hexagonal hafnium diboride (HfB<sub>2</sub>) (space group P6/mmm, No. 191), Sc impurity, rich limits from the elemental reference phases or the onset of spontaneous vacancy formation, neglecting secondary compound phases; RPBE on r2SCAN geometries (remark: the same calculation in r2SCAN missed its lab check; may not be converged with the cell's size; this route is in doubt); equilibrium activation energy for diffusion by the Hf vacancy mechanism, relative to its most stable site (Hf-rich limit) 10.70 eV; equilibrium activation energy for diffusion by the Hf vacancy mechanism, relative to its most stable site (B-rich limit) 7.77 eV